According to r2SCAN on HSE06 geometries, Au on Si's site next to N on Si's site in diamond cubic Si (Fd-3m) (charge -1, spin 1/2, about Cs symmetry, nucleus: Si with 3 Si at 2.31 to 2.34 Å and 1 Au at 2.36 Å, 2.36 Å from the atom with the most spin) has a net spin within the atom's Voronoi cell of 0.006 electrons.